Calculated properties

With r2SCAN meta-GGA, we obtain for UGeTe (100) (I4/mmm) (4.1-Å-thick slab) an E<sub>vac</sub> − E<sub>F</sub> of 4.80 eV.
Calculations on Tl<sub>2</sub>HgBr<sub>4</sub> (110) (C2/m) (8.4-Å-thick slab) with SCAN yield an electron affinity (EA) of 3.53 eV.
With WC, we obtain for Ca<sub>3</sub>Pt<sub>4</sub>Ga<sub>2</sub> (010) (C2/m) (8.5-Å-thick slab) (remark: doubtful: it includes the strain energy of another functional's geometry) a surface formation energy of 1.32 J m-2.
With GGA-PBEsol, we obtain for Hf<sub>3</sub>NbN<sub>4</sub> (11-20) (R-3m) (6.3-Å-thick slab) an E<sub>vac</sub> − E<sub>F</sub> of 3.38 eV.
With r2SCAN meta-GGA, we obtain for a neutral vacancy on the Zr sublattice (V<sub>Zr</sub>) (site 3 of 3) in Zr<sub>3</sub>Nb<sub>3</sub>C<sub>2</sub>N<sub>4</sub> (P4mm) (48 atoms per supercell) an average outward movement of the atoms coordinating the defect site of 0.067 Å and a largest host-atom relaxation distance of 0.129 Å.
Calculations on Zr<sub>4</sub>GeC<sub>2</sub>As (11-20) (P-6m2) (5.0-Å-thick slab) with r2SCAN+D3(BJ) yield a N(E) within ~0.2 eV of E<sub>F</sub> of 0.399 states/eV per atom.
With DFT-LDA, we obtain for an isolated sheet of SnH<sub>2</sub>F<sub>2</sub> (P2<sub>1</sub>) (2-layer) a hole conductivity effective mass (directional harmonic mean) of 2.679 m0.
Calculations on La<sub>5</sub>Ir<sub>2</sub>Sn (Fmmm) with AM05 yield a N(E) within ~0.4 eV of E<sub>F</sub> of 0.982 states/eV per atom.
Calculations on MgNb<sub>2</sub>Ir<sub>3</sub> (110) (P4/mmm) (6.2-Å-thick slab) with GGA-PBEsol yield a surface formation energy of 2.49 J m-2.
Calculations on RbKTl<sub>2</sub>Cl<sub>4</sub> (P2/m) with HSE06 hybrid DFT yield a cell length a of 7.979 Å, a lattice parameter b of 4.605 Å and a unit-cell parameter c of 7.984 Å.
With HSE06 hybrid DFT, we obtain for an isolated sheet of CrAlSe<sub>3</sub> (P2<sub>1</sub>/m) (number of layers: 1) an electron affinity (EA) of 4.49 eV.
Calculations on a neutral vacancy on the C sublattice (V<sub>C</sub>) (site 2 of 4) in ordered Hf<sub>0.875</sub>Ti<sub>0.125</sub>C (P4/mmm) (32-atom cell, μ<sub>i</sub> = μ<sub>i</sub>(pure element)) with GGA-PBEsol yield a formation enthalpy of 1.48 eV.